Computed values

## ZnAl₂S₄ [I4̄2m]
DD-RSH-CAM with spin-orbit coupling results
theoretical excess of the least direct gap over the band gap by DD-RSH-CAM: 0.00 eV

## antifluorite Li2S [Fm-3m]
DD-RSH-CAM results
theoretical excess of the least direct gap over the band gap by DD-RSH-CAM: 1.01 eV

## K₃MgH₅ [I4/mcm]
DD-RSH-CAM results
theoretical excess of the least direct gap over the band gap by DD-RSH-CAM: 0.05 eV

## RbBaPS4 [Pnma]
DD-RSH-CAM with spin-orbit coupling results
theoretical excess of the least direct gap over the band gap by DD-RSH-CAM: 0.03 eV

## Zn₂PN₃ [Cmc2₁]
DD-RSH-CAM with spin-orbit coupling results
theoretical excess of the least direct gap over the band gap by DD-RSH-CAM: 0.87 eV

## KBrF₆ [F4̄3m]
DD-RSH-CAM with spin-orbit coupling results
theoretical excess of the least direct gap over the band gap by DD-RSH-CAM: 0.09 eV

## ordered Mg₀.₅Zn₀.₅Se [I4̄2d]
DD-RSH-CAM with spin-orbit coupling results
theoretical excess of the least direct gap over the band gap by DD-RSH-CAM: 0.00 eV

## Mg2SnS4 [I-42m]
DD-RSH-CAM with spin-orbit coupling results
theoretical excess of the least direct gap over the band gap by DD-RSH-CAM: 0.00 eV

## wurtzite CdS [P63mc]
DD-RSH-CAM with spin-orbit coupling results
theoretical excess of the least direct gap over the band gap by DD-RSH-CAM: 0.00 eV

## Sr₃NCl₃ [Pm3̄m]
DD-RSH-CAM with spin-orbit coupling results
theoretical excess of the least direct gap over the band gap by DD-RSH-CAM: 0.00 eV

## NaLuMgSe3 [R3m]
DD-RSH-CAM with spin-orbit coupling results
theoretical excess of the least direct gap over the band gap by DD-RSH-CAM: 0.59 eV

## NaInSe2 [R-3m]
DD-RSH-CAM with spin-orbit coupling results
theoretical excess of the least direct gap over the band gap by DD-RSH-CAM: 0.19 eV